Calculated properties

* La2PdAu [P21/m, #11]: DFT-r2SCAN unscreened plasma frequency 4.09 eV, √⟨v_F²⟩ 4.30 ×10⁵ m/s, interconnect figure of merit ρλ 13.8 ×10⁻¹⁶ Ω m², smallest principal plasma frequency 3.69 eV, Drude plasma energy (maximum over directions) 4.44 eV, ρ_0λ along the best axis 11.9 ×10⁻¹⁶ Ω m²
* Ag2GeO3 [Cmc21, #36]: DFT-r2SCAN rate of change of the band gap with pressure -13.9 meV/GPa, calculated ∂E_g/∂(ln V) 1.05 eV, calculated V(∂E_g^dir/∂V) 1.37 eV, bulk modulus (K) 75.3 GPa
* La8Bi5Se [I-4, #82]: r²SCAN+rVV10 formation energy -1.22 eV/atom
* Y3Cu4Ga2 [C2/m, #12]: DFT-r2SCAN volume-specific absorption cross-section σ_abs/V of a small sphere in H₂O (400–700 nm) 30 μm²/μm³, volume-specific absorption cross-section σ_abs/V of a small sphere in H₂O (700–1350 nm) 4.4 μm²/μm³
* HfTiPd [I4mm, #107]: DFT-r2SCAN unscreened plasma frequency 4.53 eV, √⟨v_F²⟩ 4.90 ×10⁵ m/s, interconnect figure of merit ρλ 12.0 ×10⁻¹⁶ Ω m², smallest principal plasma frequency 4.13 eV, Drude plasma energy (maximum over directions) 4.72 eV, ρ_0λ along the best axis 11.2 ×10⁻¹⁶ Ω m²
* Ag2VF8 [C2/m, #12]: DFT-HSE06 calculated band-gap energy 0.00 eV
* NiAs2O [P21/m, #11]: DFT-r2SCAN O 2p electron count per atom (filled states) 5.1, centre of gravity of the occupied O 2p states with respect to the Fermi energy -3.85 eV
* Ca2Ni6P3 [P-62m, #189]: DFT-r2SCAN unscreened plasma frequency 2.82 eV, √⟨v_F²⟩ 3.29 ×10⁵ m/s, interconnect figure of merit ρλ 21.4 ×10⁻¹⁶ Ω m², smallest principal plasma frequency 2.75 eV, Drude plasma energy (maximum over directions) 2.95 eV, ρ_0λ along the best axis 17.4 ×10⁻¹⁶ Ω m²
* Sc3InS6 [R3, #146]: DFT-r2SCAN effective mass of holes in the a–b plane 1.3 mₑ, hole effective mass along c 0.58 mₑ
* FeRh2Cu [Fm-3m, #225]: DFT-r2SCAN bulk modulus B 212 GPa
* Tm2CoGe2 [C2/m, #12]: DFT-r2SCAN (remark: metallic, and in good metals electrons carry most of the heat) bulk/shear modulus ratio 1.56, longitudinal wave speed c_L 4.40 km s⁻¹, transverse sound velocity 2.59 km s⁻¹, Debye sound velocity v_D 2.87 km s⁻¹, Debye characteristic temperature 321 K, amorphous limit of the lattice thermal conductivity 0.75 W m⁻¹ K⁻¹
* La2YZnO [P4/mmm, #123]: DFT-r2SCAN L* 83, a* (CIELAB colour) -2, b* (CIELAB color) 3, CIELAB chroma C* 4